Calculated properties

compound, symmetry, system, functional, remark, result
(101)-oriented α-cristobalite SiO₂ with a single-silanol surface concentration of 4.9 × 10¹⁴ cm⁻², -, "Ru atom (in H3N2Ru; bonded to 2 N, and to 2 O of the surface) of the adsorbed product of the step O-Ru(C5H5)* + N2H4 → O-Ru(NHNH2)* + CpH (earlier: RuCp2 binds at O-H and loses Cp as CpH), coverage 0.61 per nm²", r2SCAN on r2SCAN+rVV10 geometries, the product may have lower forms, "Bader charge of Ru (ground state) 0.92 e; Bader charge of Ru (with the core hole, counting its charge) 0.97 e; local spin moment of Ru (ground state) 1.76 μB; local spin moment of Ru (with the core hole) 1.44 μB; adsorbate's gain of Bader electrons with the core hole (which overstates the charge transfer) 0.53"
pair of neutral Si and Fe atoms in vacuum, -, "lowest electronic state found, spin-unrestricted", scalar-relativistic r2SCAN, -, expectation value of S² (0.2 Å apart) 2.01; expectation value of S² (0.25 Å apart) 2.01; expectation value of S² (0.3 Å apart) 0.00; expectation value of S² (0.35 Å apart) 0.00; expectation value of S² (0.4 Å apart) 0.00; expectation value of S² (0.45 Å apart) 0.00
"hydrogenated amorphous silicon nitride (a-SiN:H, 20 at.% H, Si₄₄N₆₂H₂₆ supercell)", -, one CO molecule, transition-state theory on PBE0-D3(BJ) on r2SCAN+rVV10 geometries, "not checked against measurements; the glass is a bond-switching model; for the intact gas, which may also react with the glass; uncertain by an order of magnitude or more; a real film may be far more permeable; in some cells what the saddle joins is unconfirmed, or the gas reacts beyond the saddle", "log10 of the permeability in mol/(m s Pa) (dilute gas, 25 °C, median over 5 cells) -60.0; log10 of the permeability in mol/(m s Pa) (dilute gas, 200 °C, median over 5 cells) -43.7; log10 of the permeability in mol/(m s Pa) (dilute gas, 400 °C, median over 5 cells) -35.4"
amorphous Al2O3 with 7.2 OH per nm², -, "tetrakis(dimethylamido)molybdenum adsorbed on a full inhibitor layer of bis(dimethylamino)dimethylsilane (bound by SiMe2(NMe2)2 + H* → SiC4H12N* + C2H7N; 1.8 per nm²), 1.11 nm² cell", optB88-vdW//r2SCAN+rVV10, not checked against measurements; one patch of a glass that a learned potential made; the slab has a lower form, molecular adsorption energy (negative if bound) -0.84 eV
amorphous InGaZnO4, -, "Zn atom (neighbours O at 2.04, 2.07, 2.08 and 2.11 Å; H at 1.71 Å; nearest metal Zn at 2.66 Å; 1.71 Å from the defect) at interstitial H (charge -1; as H on metal; nearest metals Zn at 1.7 Å, In at 1.9 Å, Zn at 2.4 Å, In at 3.1 Å and Ga at 3.5 Å)", LAK on r2SCAN geometries, such values missed their lab check; a learned potential made the glass; usually not the lowest form at this charge, quadrupole coupling C_Q of ⁶⁷Zn 15.6 MHz; field-gradient asymmetry η 0.24
the gas-phase dissociative ionization e⁻ + MoO(OMe)2 → Mo(OMe)2 + O⁺ + 2 e⁻, -, -, ωB97M-V//ωB97X-D3(BJ), not checked against measurements; a ground state's spin is unsure, thermochemical threshold energy at 0 K 20.44 eV
monoclinic HfO2, P21/c, "interstitial Fe, charge +1, spin 3/2, about Ci symmetry, nucleus: O with 1 Fe at 2.04 Å and 3 Hf at 2.12 to 2.16 Å, 2.04 Å from the atom with the most spin, mean of 2 alike", HSE06 hybrid DFT, -, net p spin on the atom (in its PAW sphere) 0.027 electrons
"bare, unpassivated (101̄0) AlN", -, "surface Al atom (bonded to 3 N, and to N of the adsorbate; level with the adsorbate-free surface's top heavy atom; one of 2 alike) beside reacted SiMe2(NMe2)2 (split into C4H12NSi (on Al and N) and C2H6N (on Al)), coverage 1.08 per nm²", r2SCAN ΔSCF on r2SCAN+rVV10 geometries, "its lab check passed, but had no case like this; other products may be lower", core-level Al 2p3/2 binding-energy shift (relative to the substrate's own line) 0.11 eV; initial-state part of the Al 2p3/2 shift (relative to the substrate's own line) -0.01 eV; final-state (screening) part of the Al 2p3/2 shift (relative to the substrate's own line) 0.12 eV